Simulation summary

## IrRh2In4 in R-3m, (10-11) surface, 11.5 Å film
SCAN+rVV10 results
remark: doubtful: it includes the strain energy of another functional's geometry
surface energy: 1.5 J/m2

## BiSr2F2(101) surface in I4/mmm, t_film = 15.5 Å
DFT (PBEsol) results
surface energy: 0.6 J/m2

## Rh2Ir(001) surface in I41/amd, t_film = 22.8 Å
DFT (PBEsol) results
surface energy: 3.2 J/m2

## ordered Zr0.5Ti0.5B2(11-20) surface in P6/mmm, t_film = 4.6 Å
DFT (r2SCAN) results
surface energy: 3.6 J/m2

## Au5Ta(010) surface in Amm2, t_film = 5.6 Å
hybrid DFT (HSE06) results
remark: doubtful: it includes the strain energy of another functional's geometry
surface energy: 1.0 J/m2

## ZnTi3N(10-10) surface in P63/mmc, t_film = 9.8 Å
DFT (PBEsol) results
surface energy: 2.1 J/m2

## V3Ti2Si4(010) surface in P21/c, t_film = 6.4 Å
hybrid DFT (HSE06) results
remark: doubtful: it includes the strain energy of another functional's geometry
surface energy: 2.7 J/m2

## SnAu2Sb2(10-11) surface in R-3m, t_film = 10.6 Å
DFT (PBEsol) results
surface energy: 0.8 J/m2

## yttrium tantalate (YTaO4) in Pmn21, (100) surface, t_film = 7.1 Å
DFT (PBEsol) results
surface energy: 0.9 J/m2

## Cu3Ba2Se2O2(100) surface in I4/mmm, t_film = 6.0 Å
hybrid DFT (HSE06) results
remark: doubtful: it includes the strain energy of another functional's geometry
surface energy: 0.7 J/m2

## Au4HfSc(110) surface in P4/mmm, t_film = 5.0 Å
DFT (PBEsol) results
surface energy: 1.3 J/m2

## MgCd2SSe2 in Imm2, (100) surface, 12.6 Å film
DFT (PBEsol) results
surface energy: 0.4 J/m2